crystal; case; functional; remark; pre-reaction co-adsorption energy of both molecules, negative for binding [eV]
β-Si3N4(0001) surface with 6.0 NH2/nm² and 6.0 NH/nm²; "reaction N-AlCl2* + NH3 + NH3 → N-AlCl(NH2)* + NH3·HCl (co-reactant's ligand exchange; following N-H* + AlCl3 → N-AlCl2* + HCl; the grafted Al is bonded to one N and two NH2 of the surface), 1.50 nm² surface cell"; RPBE//r2SCAN+rVV10; not checked against measurements; -0.11